Computed values

P63/mmc BaAgP(0001) on Pnma GeSe(100)
functional: r2SCAN+rVV10 with HSE06 band edges
ΔE_v (film relative to the substrate): 1.18 eV
ΔE_c (film relative to the substrate): 0.587 eV

CaO3 (Aea2)
functional: r2SCAN+rVV10
bulk modulus B: 85 GPa

tetragonal NiSi3P4(102) covered by cubic CoSi2(110)
functional: r2SCAN+rVV10
remark: this method failed a lab check: work of separation
work per unit area to separate the interface into two free surfaces: 2.32 J/m2

P-6m2 InSe(0001) on F-43m GaAs(111)A, fit 2
functional: r2SCAN+rVV10
work per unit area to separate the interface into two free surfaces: 0.368 J/m2
d_min (film–substrate): 3.01 Å
interfacial dipole: -0.158 eV